DFT results

Ag9Mg5 (Cm, #8) was studied in DFT (LDA), where its heat of formation equals -0.2 eV atom⁻¹.

Within DFT-r2SCAN, Zr8CuN8S5 (P2/m, #10) is found to have a magnetic moment of 0.0 μB per atom.

Al5Ga3O12 (Cm, #8) was studied in DFT-r2SCAN, where its heat of formation equals -2.8 eV atom⁻¹.

Within r2SCAN+rVV10, VO10N3 (P2_1/c, #14) is found to have a shear modulus of 5 GPa and a Young's modulus of elasticity of 14 GPa.

Mg2ScAlO5 (R3m) was studied in DFT-HSE06, where its calculated direct gap E_g^dir equals 5.71 eV.

Mg4Ir7Ge6 (Im-3m) (face: (1 0 0)) was studied in DFT-r2SCAN, where its Wulff-averaged surface energy equals 1.58 J/m², its flatness of the equilibrium crystal shape equals 1, its elongation of the equilibrium crystal shape equals 1, its equilibrium morphology sphericity equals 0.97, its E_f of a 5 nm nanoparticle equals -0.290 eV atom⁻¹ and its relative area of the {100} form in the equilibrium morphology equals 2 %.

A (11-26)-oriented surface of tuite (Ca3P2O8) was studied in DFT-r2SCAN, where its surface energy γ equals 0.8 J/m².

SrLu2S4 (Pnma) was studied in DFT-HSE06, where its calculated direct gap E_g^dir equals 2.66 eV and its calculated SOC-corrected band gap equals 2.64 eV.

Within DFT-r2SCAN, PdOsRe2Ti4 (P4/mmm, #123) is found to have a cell volume per atom of 15 Å³/atom.

AlPt8 (Cmmm, #65) was studied in DFT-r2SCAN, where its density ρ equals 19.46 g/cm^3, its E_compound − E_competing phases equals 21 meV per atom, its cohesive energy of the solid equals 5.75 eV atom⁻¹ and its N(E_F) equals 1.14 per eV per atom.

Within DFT-r2SCAN, BiPd6Pa (P4/mmm, #123) is found to have a K_0 of 146 GPa.

Be3Pt2Pd2 (I4/mmm, #139) was studied in DFT-r2SCAN, where its density ρ equals 12.66 g/cm^3, its E_compound − E_competing phases equals 39 meV per atom, its cohesive energy of the solid equals 5.05 eV atom⁻¹ and its N(E_F) equals 0.22 per eV per atom.

PdYSb (Pnma, #62) was studied in r2SCAN+rVV10, where its heat of formation equals -1.2 eV atom⁻¹.

TiWO2(PO4)2 (P21) was studied in r2SCANh, where its heat of formation equals -2.6 eV atom⁻¹.

CsPt6Te2 (P4/mmm) was studied in r2SCAN+rVV10, where its K_0 equals 65 GPa.

Within DFT-r2SCAN, La2WMoN6 (R3) is found to have a cell volume per atom of 13 Å³/atom.